Task: estimate the GFN1-xTB (tight binding) result for GeSi₅ (space group #44) (under +1.2% shear between [100] and [001]).
Answer: electron effective mass 0.35 m0

Q: What does PW91 give for PbCdS₂ (lead cadmium sulfide) (space group #156)?
A: The electron effective mass is 0.42 m0.

Q: What does vdW-DF-cx give for Sn5O6 (space group P21/c) (+1.2% uniaxial strain along [001])?
A: The electron effective mass is 0.66 m0.

Task: estimate the mBJ result for BeZnSeTe (space group #156).
Answer: electron effective mass 0.28 m0

Q: What does PBEsol give for Ca₆As₂Cl₃Br₃ (space group #47)?
A: The electron effective mass is 0.37 m0.

Q: What does PBEsol give for α-SnSe (space group Pnma)?
A: The electron effective mass is 0.13 m0.

Q: What does PBEsol give for Rb₂TaNbO₆ (rubidium tantalum niobium oxide) (space group #225)?
A: The electron effective mass is 0.38 m0.

Task: estimate the r2SCAN+rVV10 result for ZrGeTe₄ (space group #36).
Answer: electron effective mass 0.36 m0